Simulation summary

formula, space group, method, result
Hf1 V4 Zr1, F222, r2SCAN, ρλ product along the least favorable axis 48.0 ×10⁻¹⁶ Ω m²
Co1 Ni2 Te2, Ibam, r2SCAN, V/N 16 Å³/atom
C14H10CuO4, P21/c, r2SCAN+rVV10, copper electric field gradient (V_zz) -5.64 ×10²¹ V/m²; asymmetry parameter of the electric field gradient at Cu 0.95; absolute value of eQV_zz/h at the copper nucleus 30.0 MHz; max. NQR freq. (Cu) 17.1 MHz
Rb2NaCmBr6, Fm-3m, r2SCAN+rVV10, max. NQR freq. (Br) 21.3 MHz